First-principles data

1. LiGaZr2O6 (P4/mmm): GGA-PBE ρ 4.220 g cm⁻³, avg. NN distance r_NN 2.218 Å, unit-cell edge length a 4.115 Å, unit-cell parameter c 8.253 Å, ⟨d⟩ from the Zr site to its 6 NNs 2.070 Å